Computed values

| crystal | space group | method | result | experiment |
|---|---|---|---|---|
| Au4OF2 | I-42d | r2SCAN+rVV10 | density 12.06 g/cm³; energy above competing phases 201 meV/atom; cohesive energy 3.13 eV/atom; states at Fermi level 0.15 per eV per atom | - |
| γ-CuI | - | r2SCAN+rVV10 | density 5.91 g/cm³; cohesive energy 2.96 eV/atom | density = 5.63 g/cm³ (marshite), cohesive energy = 2.65 eV per atom |
| tantalum vanadium tungsten boride TaVW$_2$B$_6$ | I4$_1$md | DFT-r2SCAN | density 11.94 g/cm³; cohesive energy 7.14 eV/atom; states at Fermi level 0.33 per eV per atom | - |
| HgFeS2 | I-42d | DFT-r2SCAN | density 5.96 g/cm³; energy above competing phases 51 meV/atom; cohesive energy 3.11 eV/atom; states at Fermi level 0.32 per eV per atom | - |
| SbP$_6$Se$_3$ | P1 | r2SCAN+D4 | density 3.38 g/cm³; energy above competing phases 55 meV/atom | - |
| CsIBr$_2$ | R-3m | r2SCAN+rVV10 | density 4.54 g/cm³; energy above competing phases -45 meV/atom; cohesive energy 2.43 eV/atom | CsIBr2 (phase not stated): density = 4.25 g/cm³ (orthorhombic) |
| silver copper sulfide AgCuS | P2$_1$/m | DFT-r2SCAN | density 6.65 g/cm³; energy above competing phases 94 meV/atom; cohesive energy 3.34 eV/atom; states at Fermi level 0.33 per eV per atom | AgCuS (stromeyerite, Cmcm): density = 6.194 g/cm³ (X-ray density) |
| titanium tantalum nickel silicide Ti$_2$Ta$_4$Ni$_2$Si | I4/mcm | DFT-r2SCAN | density 11.55 g/cm³; cohesive energy 6.51 eV/atom; states at Fermi level 0.73 per eV per atom | - |
| RbPtTe | P63/mmc | DFT-r2SCAN | density 7.07 g/cm³; energy above competing phases 140 meV/atom; cohesive energy 3.56 eV/atom; states at Fermi level 0.68 per eV per atom | - |
| rhenium boride Re$_2$B$_3$ | P6$_3$/mmc | DFT-r2SCAN | density 13.90 g/cm³; energy above competing phases 14 meV/atom; cohesive energy 7.14 eV/atom; states at Fermi level 0.31 per eV per atom | - |
| ZrCo4P2 | P42/mnm | DFT-r2SCAN | density 7.70 g/cm³; cohesive energy 5.17 eV/atom; states at Fermi level 0.53 per eV per atom | - |
| sodium copper selenide NaCu$_4$Se$_4$ | P6$_3$/mmc | DFT-r2SCAN | density 5.58 g/cm³; cohesive energy 3.36 eV/atom; states at Fermi level 0.27 per eV per atom | - |
| cerium nickel arsenide CeNiAs | P6$_3$/mmc | DFT-r2SCAN | density 7.75 g/cm³; energy above competing phases 30 meV/atom; cohesive energy 4.97 eV/atom; states at Fermi level 0.62 per eV per atom | - |
| SrRh6As4 | P-6m2 | DFT-r2SCAN | density 9.57 g/cm³; energy above competing phases 11 meV/atom; cohesive energy 4.85 eV/atom; states at Fermi level 0.48 per eV per atom | - |
| Ca12Ni2Zn3 | I4/mmm | DFT-r2SCAN | density 2.56 g/cm³; cohesive energy 2.34 eV/atom; states at Fermi level 0.97 per eV per atom | - |
| lithium lutetium telluride LiLuTe$_2$ | P-3m1 | r2SCAN+rVV10 | density 6.62 g/cm³; energy above competing phases -47 meV/atom | - |